- Ca2CuH3 [Immm]: DFT-r2SCAN ΔHf -0.4 eV/atom